DFT results

[LDA] Ru2NiCu (Cm): energy of formation = 0.22 eV/atom
[PBEsol] cerussite (PbCO₃) (Pnma, no. 62): lowest optical phonon at the zone centre (negative if imaginary) = 28.85 cm⁻¹, mean electronic relative permittivity = 4.201, long-wavelength refractive index (mean over directions) = 2.050; vs measured: refractive index = 2.08 (cerussite, at 589 nm)
[PBEsol] Nb₂Ir₃Co₃ (P-4m2, no. 115): energy of formation = -0.42 eV/atom
[PBEsol] Hf2TiSnS8, sheet, +3.2% biaxial strain in its plane: ionization energy = 6.52 eV
[PBE] GaYBN3 (P3m1): volume = 11.9 Å³/atom
[WC] V₂WCN₂ (Amm2, no. 38), (001) plane strained biaxially by +4.5%: calculated band gap = 0.00 eV
[Stillinger-Weber (force field)] CdHg₄S₄Te (R3m, no. 160): volume = 26.5 Å³/atom
[PBE+D3] Al₄PAs₂Sb (Pm, no. 6): calculated smallest direct gap = 0.814 eV
[HSE06@PBE] SnZrO₃ (Pm-3m, no. 221), using the PbZrO₃ cell parameters: calculated band gap = 2.75 eV
[PBEsol] Pb₇S₅Te₂ (C2/m, no. 12), +1.5% axial strain in the [010] direction: volume = 27.9 Å³/atom
[PBEsol] InLiS (P4/mmm, no. 123): energy of formation = -0.58 eV/atom
[PBE] Sb₄O₅S₅ (P-1, no. 2): volume = 23.6 Å³/atom
[PBEsol] Be₃In (P-6m2, no. 187), using the Be₃Al cell parameters: mean distance to the nearest neighbour = 2.227 Å, mean distance from the In site to its 12 nearest neighbours = 2.664 Å
[r2SCAN+rVV10] SnWSeTe₃ (P3m1, no. 156) (remark: doubtful: it includes the strain energy of another functional's geometry): energy of formation = -0.02 eV/atom
[PBE] SnSi₃Ge₄ (Pmm2, no. 25), biaxially strained by +2% in the (001) plane, cell otherwise fixed: mean distance to the nearest neighbour = 2.489 Å, shortest distance from Sn to its first shell of neighbours = 2.640 Å, longest distance from Sn to its first shell of neighbours = 2.678 Å
[PBEsol] Hf₂VPtSi₄ (Pm, no. 6), +1% axial strain in the [100] direction: density of states within about 0.2 eV of the Fermi level = 0.460 states/eV per atom
[HSE06@PBE] PbSi₅N₈ (R-3m, no. 166), (0001) plane strained biaxially by +4.5%: calculated band gap = 1.89 eV
[LDA] Ag3Cu3Al2 (Pm): density of states within about 0.2 eV of the Fermi level = 0.307 states/eV per atom
[revPBE+D3(BJ)] SnSi₂O₆ (C2, no. 5): mean electron mass = 0.58 m_e
[LDA] MgAgCd₂ (Fm-3m, no. 225): density of states within about 0.2 eV of the Fermi level = 0.231 states/eV per atom, mean Fermi velocity = 13.47 10⁵ m/s
[PBE+rVV10L] 1T-HfSe₂ (P-3m1, no. 164), (0001) plane strained biaxially by +1%: lowest optical phonon at the zone centre (negative if imaginary) = 92.16 cm⁻¹
[r2SCAN] Ga₂AlAs₃ (Imm2, no. 44): volume = 22.9 Å³/atom
[PBEsol] In₄AlAs₅ (R3m, no. 160), applied [0001]–[1-100] shear of +4.5%: energy relative to the unstrained cell = 4.109 meV/atom, shear stress = 1.066 GPa
[PBE] AlSi₂TaO₈ (I-4m2, no. 119): calculated smallest direct gap = 4.486 eV